DFT results

substitutional Ga on Si site 3 (1 Ti and 3 Si neighbors) in layer 1 of the a-Ti0.33Si0.67/Si interface (sample 4); r2SCAN (our DFT code, on VASP's structure); segregation energy from the bulk -0.94 eV; shift of the electron barrier 0.150 eV
P-doped Cu Σ5(210) GB (tight-site substitution, 2× cell); r2SCAN (VASP, on a learned potential's structure, cutoff ev: 450, mesh ang: 32); segregation energy per defect -0.97 eV; boundary energy 0.47 J/m²